With r²SCAN, we obtain for interstitial H in wurtzite AlN in P63mc (charge +1) (remark: such values missed their lab check, which had only other elements) an Al 2p binding energy shift relative to defect-free bulk in the initial-state approximation (single atom 2.0 Å from the defect centre) of 0.96 eV, an initial-state Al 2p core-level shift (CLS) in binding energy vs. pristine bulk, mean over 3 atoms 2.3 Å from the defect centre of 0.44 eV, an Al 2p binding energy shift relative to defect-free bulk in the initial-state approximation (single atom 3.3 Å from the defect centre) of 0.42 eV and an initial-state Al 2p core-level shift (CLS) in binding energy vs. pristine bulk, mean over 3 atoms 4.2 Å from the defect centre of 0.67 eV. Calculations on a Cd_Al center in alpha-aluminium oxide in R-3c, No. 167 (charge -1) with r²SCAN (remark: such values missed their lab check, which had only other elements) yield an initial-state Al 2p BE shift vs. pristine bulk (one atom at 2.9 Å from the defect center, lower-valued of 2 distinct environments there) of -0.61 eV, an aluminum 2p initial-state chemical shift in binding energy, referenced to the perfect lattice and averaged over the 3 atoms in the higher-valued of 2 distinct sets lying 2.9 Å from the centre of the defect of -0.44 eV and an initial-state Al 2p core-level shift (CLS) in binding energy vs. pristine bulk, mean over 3 atoms 3.1 Å from the defect centre of -0.44 eV.